Calculated properties

Within a mean-field microkinetic model on rev-vdW-DF2 (worse than guessing on published processes), thermal ALD of NiAl on Al-terminated NiAl(100) from Ni(iPr-dad)2, then Al(CH3CH(CH2)CH3)3 (doses: 10 Pa for 2 s then 100 Pa for 10 s, with 5 s purges, iPr-dad: 1,4-diisopropyl-1,4-diazabutadiene) (remark: this model missed its lab check; the model has no sink for the precursor's carbon, so any that stays limits growth; no growth of NiAl, with solid AlN favoured; that may be false, as this functional puts deposition too far uphill; the co-reactant alone keeps depositing its own metal; not yet steady) is found to have a net Al gain per ALD cycle at a substrate temperature of 100 °C of 0.0097 atoms/nm² and a net Ni gain per ALD cycle at a substrate temperature of 100 °C of 0.00 atoms/nm². thermal ALD of CuAl on Al/Cu-terminated η2-CuAl(001) (axes b < c < a) from Cu(acac)2, then AlH3(N(CH3)3) (doses: 10 Pa for 2 s then 100 Pa for 10 s, with 5 s purges, acac: acetylacetonate) was studied in a mean-field microkinetic model on RPBE//rev-vdW-DF2 (worse than guessing on published processes) (remark: this model missed its lab check; growth from the precursor alone may be false; the precursor already loosens a ligand as it lands; the model has no sink for the precursor's carbon, so any that stays limits growth; saturation is unsure, as dense layers rebuild the surface; the cycles deposit an excess of the co-reactant's metal, off the film's composition, with solid Al2O3 favoured; the co-reactant alone keeps depositing its own metal), where its net Al gain per ALD cycle at a substrate temperature of 300 °C equals 1.7e+06 atoms/nm², its net Cu gain per ALD cycle at a substrate temperature of 300 °C equals 1.7 atoms/nm², its net Al gain per ALD cycle at a substrate temperature of 400 °C equals 3.8e+06 atoms/nm² and its net Cu gain per ALD cycle at a substrate temperature of 400 °C equals 3.2 atoms/nm².